crystal & symmetry & case & functional & calculated energy band gap [eV] \\
\hline
rhombohedral MgBeZn₂Te₄ & R3m & - & HISS & 3.03 \\
monoclinic LaYTl₂Te₃S & Pm & - & HSE06 hybrid DFT & 1.62 \\
trigonal CdHg₂Se₃ & P3m1 & - & B3LYP & 0.42 \\
monoclinic TiTaIr₂ & Pm & cell parameters taken from ZrTaIr₂ & HSE06 hybrid DFT & 0.00 \\
orthorhombic V₄C₃O & Cmmm & - & HSE06 hybrid DFT & 0.00 \\
NaScO2 & P63/mmc & - & DD-PBE0+SOC & 6.84 \\
cubic Sn₆SiO₈ & F-43m & at 7.5 gigapascals & HISS & 1.65 \\
monoclinic Sr₂SiF₈ & C2/m & - & r2SCAN meta-GGA & 7.60 \\